Calculated properties

Formula; Space group; System; Functional; Remark; Result
(0001) face of ruthenium with 25% of its hcp hollows filled by oxygen in a 2×2 superstructure; -; "N atom (in C6H18HfN3; bonded to 2 C and Hf, and to Ru of the surface) of the adsorbed product of the step Hf(NMe2)4 → Hf(NMe2)3* + NMe2*, θ = 0.99 nm⁻²"; r²SCAN ΔSCF on r²SCAN+rVV10 geometries; "not checked against measurements; the product may have lower forms"; "BE(N 1s) + Φ(adsorbate-free surface) − BE(N 1s, N bonded to 2 C and Hf in Hf(NMe2)4 gas) 0.44 eV; initial-state term of the nitrogen 1s core-level shift (CLS) after adding the adsorbate-free surface's work function, taking nitrogen bonded to 2 C and Hf in an isolated Hf[N(CH₃)₂]₄ molecule as zero 2.69 eV; final-state (screening) part of the N 1s shift (relative to N bonded to 2 C and Hf in gaseous Hf(NMe2)4, after adding the adsorbate-free surface's work function) -2.25 eV"
OH-terminated m-HfO2(-111) (terminal OH: 2.3 nm⁻², bridging OH: 2.3 nm⁻²); -; "N atom (in C2H7HfNO; bonded to 2 C and Hf, and to Hf of the surface) of the adsorbed product of the step (O)2Hf(NMe2)2* + H2O → (O)2Hf(NMe2)(OH)* + HNMe2 (earlier: Hf(NMe2)4 binds at O-H and loses NMe2 as HNMe2, then the grafted group loses NMe2 as HNMe2 to another O-H), θ = 0.76 nm⁻²"; r²SCAN ΔSCF on r²SCAN+rVV10 geometries; "not checked against measurements; the product may have lower forms"; "N 1s core-level shift with respect to N bound to 2 C and Hf in gas-phase Hf(NMe2)4 0.27 eV; N 1s core-level shift in the initial-state approximation, referenced to N bonded to 2 C and Hf in gas-phase Hf[N(CH3)2]4 1.28 eV; screening component of ΔEB(N 1s) vs. N bound to 2 C and Hf in TDMAH vapor -1.01 eV"
silanol-terminated SiO2 (α-cristobalite, (101) face) with 4.9 single ≡Si–OH sites per nm²; -; "N atom (in C4H12NO3Si; bonded to 2 C and Si; accepting an H bond from O) of the adsorbed product of the step O-SiMe2(NMe2)* + O3 → O-SiMe(NMe2)(CH2-OOOH)* (earlier: SiMe2(NMe2)2 binds at O-H and loses NMe2 as HNMe2), θ = 0.61 nm⁻²"; r²SCAN ΔSCF on r²SCAN+rVV10 geometries; "not checked against measurements; the product may have lower forms"; "N 1s core-electron binding energy shift (ΔCEBE) from N with 2 C and one Si as bonded neighbors in an isolated Me2Si(NMe2)2 molecule 0.85 eV; N 1s core-electron binding-energy shift excluding final-state effects, relative to N coordinated by 2 C and Si in gas-phase SiMe₂(NMe₂)₂ 1.51 eV; final-state screening contribution to the N 1s core-level shift vs N bound to 2 C and one Si in gaseous bis(dimethylamino)dimethylsilane -0.66 eV"
clean C54-TiSi2(001); -; N atom (bonded to 2 H and N, and to Ti of the surface) of intact adsorbed N2H4, θ = 0.64 nm⁻²; r²SCAN ΔSCF on r²SCAN+rVV10 geometries; "not checked against measurements; the thin slab distorts; the surface is metastable, as it has a lower form"; "N 1s core-level shift (CLS) referenced to N with 2 H and one N as neighbors in the free N2H4 molecule, with the surface's pre-adsorption work function added -1.03 eV; ΔBE_initial(N 1s) vs N bonded to 2 H and N in gas-phase N2H4 (adsorbate-free surface WF added) 2.03 eV; N 1s binding-energy shift due to final-state screening (relative to N with bonds to 2 H and N in N2H4 vapour, after adding the adsorbate-free surface's work function) -3.06 eV"
Mo(110) with half a monolayer of O adsorbed at three-fold hollows in a (2×1) pattern; -; N atom (bonded to 2 H and C, and to Mo of the surface) of intact adsorbed aniline, θ = 0.89 nm⁻²; r²SCAN ΔSCF on r²SCAN+rVV10 geometries; not checked against measurements; "core-level N 1s binding-energy shift (relative to N bonded to 2 H and C in gaseous aniline, after adding the adsorbate-free surface's work function) 0.02 eV; initial-state part of the N 1s shift (relative to N bonded to 2 H and C in gaseous aniline, after adding the adsorbate-free surface's work function) 2.45 eV; final-state (screening) part of the N 1s shift (relative to N bonded to 2 H and C in gaseous aniline, after adding the adsorbate-free surface's work function) -2.43 eV"
zinc-blende ZnS(110), with one H2S for each top Zn, a third of them split into SH and H; -; "N atom (in C6H18HfN3; bonded to 2 C and Hf; one of 3 alike) of the adsorbed product of the step S-H* + Hf(NMe2)4 → S-Hf(NMe2)3* + HNMe2, θ = 0.82 nm⁻²"; r²SCAN ΔSCF on r²SCAN+rVV10 geometries; "not checked against measurements; the surface is metastable, as it has a lower form; the product may have lower forms"; "N 1s core-level shift with respect to N bound to 2 C and Hf in gas-phase Hf(NMe2)4 -0.67 eV; N 1s core-level shift in the initial-state approximation, referenced to N bonded to 2 C and Hf in gas-phase Hf[N(CH3)2]4 0.36 eV; screening component of ΔEB(N 1s) vs. N bound to 2 C and Hf in TDMAH vapor -1.03 eV"
TiN(001)/a-SiO2/TiN(001) stack with 1.7 extra O atoms per nm²; -; "N atom (bonded to 6 Ti at 2.01 to 2.13 Å; 3.0 Å from the defect's centre; 4.2 Å into the electrode from the electrode's outer plane) at an N vacancy (4.2 Å into the electrode from the electrode's outer plane) in a stack"; PBEsol ΔSCF on r²SCAN geometries; "atoms' shifts narrowly missed their lab check; one small model of the interface"; "EB(N 1s, with defect) − EB(N 1s, same atom without defect) 0.11 eV; N 1s binding-energy shift excluding final-state screening, vs. the same atom with no defect 0.08 eV; final-state component of the N 1s CLS vs. the same atom in the defect-free cell 0.03 eV"
boron nitride; F-43m; N-site vacancy, charge +3, atom: N with 4 B at 1.46 to 1.64 Å, 2.5 Å from the defect; PBEsol ΔSCF on r²SCAN geometries; such values missed their lab check; ΔEB(N 1s) relative to the perfect crystal 2.12 eV
β-silicon nitride; -; Ge atom occupying a N lattice site, charge +3, on the N site with 3 Si at 1.73 to 1.74 Å, atom: N with 4 Si at 1.85 to 1.87 Å, 4.5 Å from the defect; PBEsol ΔSCF on r²SCAN geometries; such values missed their lab check; "N 1s core-level shift relative to the same site in the perfect crystal 2.81 eV; N 1s BE shift referenced to the mean over N sites in the pristine host 2.90 eV"
hydroxyl-terminated α-Al2O3(0001) at a bridging OH coverage of 15.3 nm⁻²; -; "N atom (bonded to 2 C and Zr; accepting an H bond from O; one of 4 alike) of intact adsorbed Zr(NEtMe)4, θ = 0.73 nm⁻²"; HSE06 ΔSCF on r²SCAN+rVV10 geometries; not checked against measurements; N 1s binding energy shift relative to N bonded to 2 C and Zr in gas-phase TEMAZ -0.79 eV
structural model 2 of the SiO2 film on Si3N4; -; "N atom (bonded to 3 Si at 1.69 to 1.97 Å; 2.0 Å from the defect's centre; 0.6 Å into the amorphous Si3N4 from the interface) at a Si dangling bond (backed by three N) (charge -1; 2.5 Å into the amorphous Si3N4 from the interface) in a stack"; r²SCAN ΔSCF on HSE06 geometries; "atoms' shifts narrowly missed their lab check; one small model of the interface"; EB(N 1s, with defect) − EB(N 1s, same atom without defect) -1.61 eV
Al2O3/Al0.25Ga0.75N(0001); -; "N atom (bonded to 1 Al at 1.87 Å and 3 Ga at 1.94 to 1.97 Å; 3.3 Å from the defect's centre; 6.1 Å into the Al0.25Ga0.75N from the interface at the N face (000-1) of Al0.25Ga0.75N) at an N vacancy (charge 0; spin moment 1 μB; 6.1 Å into the Al0.25Ga0.75N from the interface at the N face (000-1) of Al0.25Ga0.75N) in a stack"; HSE06 ΔSCF; "atoms' shifts narrowly missed their lab check; one small model of the interface; the glass has partly ordered; the mean of any spin-split line"; N 1s BE shift (reference: mean line position inside defect-free Al0.25Ga0.75N) -0.28 eV
InGaZnO4; P2/m; N on O's site next to Si on Ga's site, Ga and Zn ordered in rows, charge 0, on the O site with 2 Ga at 1.90 Å and 2 Zn at 1.99 to 2.34 Å, atom: N with 1 Si at 1.70 Å, 1 Ga at 1.93 Å and 2 Zn at 1.98 to 2.18 Å, part of the defect; r²SCAN ΔSCF; such values missed their lab check; "N 1s core-level shift with respect to N_O in the -1 charge state 0.78 eV; initial-state component of the N 1s XPS chemical shift, referenced to nitrogen substituting for oxygen in the -1 charge state 0.54 eV; final-state relaxation contribution to the N 1s BE shift (reference: N on the O sublattice at charge -1) 0.24 eV"
bare Ir(111) surface; -; "N atom (in H3N2; bonded to H and N, and to 2 Ir of the surface) of the adsorbed product of the step N2H4 → NHNH2* + H* (N2H4 dissociates at a bond to H), θ = 0.98 nm⁻²"; PBEsol ΔSCF on r²SCAN+rVV10 geometries; "not checked against measurements; the product may have lower forms"; N 1s core-level shift (CLS) referenced to N with 2 H and one N as neighbors in the free N2H4 molecule, with the surface's pre-adsorption work function added -0.52 eV
wurtzite aluminum nitride; P63mc; Cl atom occupying a N lattice site, charge +2, atom: N with 5 Al at 1.93 to 2.28 Å, 4.7 Å from the defect; PBEsol ΔSCF on r²SCAN geometries; such values missed their lab check; ΔEB(N 1s) relative to the perfect crystal 1.27 eV
distorted cubic TaN(100) without adsorbates; -; N atom (bonded to 2 Ta of the surface) of reacted NF3 (split into N (on Ta) and 3 × F (on Ta)), θ = 0.65 nm⁻²; RPBE ΔSCF on r²SCAN+rVV10 geometries; "not checked against measurements; the thin slab distorts; the surface is metastable, as it has a lower form; the slab is probably too thin, so it may be 0.4 eV off; other products may be lower"; ΔBE(N 1s) vs. N bonded to 3 F in gas-phase NF3, after adding the work function Φ of the adsorbate-free surface -14.28 eV
C-type yttrium oxide; -; complex of a H interstitial defect and a N atom occupying an O lattice site, charge 0, atom: N with 1 H at 1.03 Å, 4 Y at 2.31 to 2.39 Å and 1 O at 2.96 Å, part of the defect; r²SCAN ΔSCF; such values missed their lab check; "N 1s core-level shift with respect to N_O in the -1 charge state 2.13 eV; initial-state component of the N 1s XPS chemical shift, referenced to nitrogen substituting for oxygen in the -1 charge state 1.51 eV; final-state relaxation contribution to the N 1s BE shift (reference: N on the O sublattice at charge -1) 0.62 eV"
diamond cubic silicon; Fd-3m; complex of substitutional N and substitutional N, charge 0, atom: N with 3 Si at 1.83 Å, part of the defect; r²SCAN ΔSCF; "such values missed their lab check; one k-point can split like atoms by about 0.3 eV"; "N 1s core-level shift with respect to N_Si in the -1 charge state 0.64 eV; initial-state component of the N 1s XPS chemical shift, referenced to nitrogen substituting for silicon in the -1 charge state 0.47 eV; final-state relaxation contribution to the N 1s BE shift (reference: N on the Si sublattice at charge -1) 0.17 eV"
Si3N4/Al0.25Ga0.75N stack with interfaces on the polar Al0.25Ga0.75N faces; -; mean line of the regular N atoms inside the amorphous Si3N4 in a stack; HSE06 ΔSCF; "one small model of the interface; includes this model's interface dipole"; ΔEB(N 1s) referenced to the average line position inside the Al0.25Ga0.75N 0.16 eV
bare CoSi2(111), ending in a Si-Co-Si trilayer; -; N atom (bonded to H and 2 C) of intact adsorbed pyrrole, coverage 0.91 per nm²; RPBE ΔSCF on r²SCAN+rVV10 geometries; not checked against measurements; core-level N 1s binding-energy shift (relative to N bonded to H and 2 C in gaseous pyrrole, after adding the adsorbate-free surface's work function) -1.18 eV
SiO2/GaN stack with interfaces on the polar GaN faces; -; "N atom (bonded to 4 Ga at 1.92 to 1.99 Å; 2.4 Å from the defect's centre; 6.0 Å into the GaN from the interface at the N face (000-1) of GaN) at interstitial H (charge -1; 4.6 Å into the GaN from the interface at the N face (000-1) of GaN) in a stack"; r²SCAN ΔSCF on HSE06 geometries; "atoms' shifts narrowly missed their lab check; one small model of the interface"; N 1s BE shift (reference: mean line position inside defect-free GaN) -0.53 eV
clean RuAl(110) slab; -; "N atom (in C2H7NSi; bonded to 2 C and Si, and to Al of the surface) of reacted SiH3(NMe2) (split into C2H7NSi (on Al and Ru) and 2 × H (on Ru)), θ = 1.00 nm⁻²"; r²SCAN ΔSCF on r²SCAN+rVV10 geometries; "not checked against measurements; other products may be lower"; "core-level N 1s binding-energy shift (relative to N bonded to 2 C and Si in gaseous SiH3(NMe2), after adding the adsorbate-free surface's work function) -1.13 eV; initial-state part of the N 1s shift (relative to N bonded to 2 C and Si in gaseous SiH3(NMe2), after adding the adsorbate-free surface's work function) 1.59 eV; final-state (screening) part of the N 1s shift (relative to N bonded to 2 C and Si in gaseous SiH3(NMe2), after adding the adsorbate-free surface's work function) -2.72 eV"
GaN(0001), with H on three in four of the top Ga atoms; -; "surface N atom (bonded to 4 Ga; 0.8 Å below the surface's top heavy atom; N-Ga 1.91 to 1.96 Å; one of 3 alike)"; r²SCAN ΔSCF on r²SCAN+rVV10 geometries; "its lab check passed, but had no case like this; the slab has an unscreened polarization field; the slab's own field lowers the top's lines by roughly 0.2 eV against the substrate's"; "N 1s CLS relative to the substrate component -0.40 eV; initial-state contribution to the N 1s core-level shift relative to the substrate peak -0.51 eV"
bare, unpassivated (-111) surface of the monoclinic polymorph of ZrO2; -; "N atom (bonded to 2 C and Hf; one of 2 alike) of intact adsorbed Hf(NEtMe)4, θ = 0.75 nm⁻²"; r²SCAN ΔSCF on r²SCAN+rVV10 geometries; not checked against measurements; "N 1s binding energy shift vs. N bound to 2 C and Hf in gaseous TEMAH -0.68 eV; N 1s core-level shift in the initial-state approximation, referenced to N bonded to 2 C and one Hf in the free Hf(NEtMe)4 molecule 0.26 eV; ΔBE_final-state(N 1s) relative to N bonded to 2 C and Hf in TEMAHf(g) -0.94 eV"